Computed values

Formula	Symmetry	System	Theory	Remark	Result
polar orthorhombic (Pca21) Hf0.5Zr0.5O2 with Sr on 6.25% of the cation sites and compensating vacancies on 3.12% of the O sites	-	(001) film at -2% biaxial strain, one quasi-random Hf15Zr15Sr2O62 cell	DFT (PBEsol)	not checked against measurements	mean static permittivity (at fixed strain) 23.1; static permittivity normal to the film (at fixed strain) 25.9; mean optical permittivity 5.21; static permittivity along the long axis a (at fixed strain) 20.4; static permittivity along b (at fixed strain) 22.9; static permittivity along the polar axis c (at fixed strain) 25.9
hawleyite (CdS)	-	Cu interstitial defect	DD-RSH-CAM	a lower state may be missing; this method missed its lab check	highest stable charge 2 e; lowest stable charge 0.00 e
gaseous Mo(CO)(CNMe)⁺	-	sextet, cation of: carbonyl(methyl isocyanide)molybdenum	ωB97X-D3(BJ)	-	zero-point energy 1.494 eV
Al	Fm-3m, cubic	freestanding 1.15-nm-thick (111)-oriented thin film, 5 atomic layers, with 7.3 N atoms/nm² adsorbed in an ordered layer on the top face, 300 K, current along [10-1]	DFT (r2SCAN)	not checked against measurements	ballistic conductance per width (Fermi level shifted by -0.2 eV) 9.65 G₀/nm; ballistic conductance per width (Fermi level shifted by -0.1 eV) 10.9 G₀/nm; ballistic conductance per width (Fermi level shifted by +0.1 eV) 10.8 G₀/nm; ballistic conductance per width (Fermi level shifted by +0.2 eV) 10.0 G₀/nm